First-principles data

r2SCAN predicts that the W₂As₃(201̄) surface (C2/m) (As termination above As and W) has a vacuum work function of 5.29 eV.
r2SCAN predicts that the YPt₂Si₂(112) surface (P4/nmm) (PtSi termination above Y₂Pt₂Si₂) has a vacuum work function of 4.24 eV.
In the lab, Hf (P63/mmc) shows a work function of 3.65 eV (value at 0 K, vacuum thermionic emission). r2SCAN gives the ω-Hf(0001) surface (2 Hf termination above Hf) a vacuum work function of 3.35 eV.
r2SCAN predicts that the LaCuGa₃(101) surface (I4mm) (half a layer of La termination above Ga and Cu) has a vacuum work function of 3.06 eV.
r2SCAN gives the Ta₂V₃Si(112̄0) surface (P6₃/mmc) (Ta₂VSi termination above 2 V) a vacuum work function of 3.91 eV.
r²SCAN+rVV10 predicts that the SrZr₄Se₈(101̄1) surface (R3̄m) (2 Se termination above 2 Zr) has a vacuum work function of 5.19 eV.
r2SCAN predicts that the Mg₂Cu(001) surface (Fddd) (2 Mg termination above Mg) has a vacuum work function of 3.93 eV.
r2SCAN predicts that the CaPdIn(100) surface (Pnma) (Ca termination above In) has a vacuum work function of 2.70 eV.